First-principles data

1. a-InGaZnO4 obtained at a quenching rate of 270 K ps⁻¹, O atom (of a hydroxyl; neighbours Ga at 2.02 Å (which has 5 O), Zn at 2.07 Å (5 O), In at 2.23 Å (5 O); H at 0.974 Å; 0.97 Å from the defect) at interstitial H (charge +1; as a hydroxyl; nearest metals Zn at 2.6 Å, Ga at 2.7 Å, In at 2.7 Å, Zn at 2.7 Å and Zn at 2.8 Å): HSE06 on r2SCAN geometries (remark: such values missed their lab check; a learned potential made the glass) NQCC C_Q for ¹⁷O -6.08 MHz, EFG tensor asymmetry 0.42